Calculated properties

With DLPNO-CCSD(T)/CBS//B3LYP-D4 plus ωB97M-V/SMD solvation, we obtain for the aq. reaction producing SiHF(SiH3)(OSiH3) + SiH4 from HF + SiH(SiH3)2(OSiH3) (purely implicit solvation in pure water, undissociated molecules at 1 M) (remark: checked against only a few measurements; the continuum hydrates HF too weakly) a Gibbs energy of reaction at 25 °C of -136.1 kJ/mol.